First-principles data

[GAM] barium metatantalate(10-11) surface [No. 162], 10.7 Å thick film (remark: doubtful: it includes the strain energy of another functional's geometry): surface energy per unit area = 0.48 J m⁻²
[DFT (PBEsol)] TiW(110) surface [No. 67], 6.4 Å thick film: surface energy per unit area = 2.99 J m⁻²
[optB88-vdW] HfIrSn(110) surface [No. 216], 11.1 Å thick film (remark: doubtful: it includes the strain energy of another functional's geometry): surface energy per unit area = 1.73 J m⁻²
[r2SCAN meta-GGA] PdNi2B(001) surface [No. 63], 13.3 Å thick film: surface energy per unit area = 2.20 J m⁻²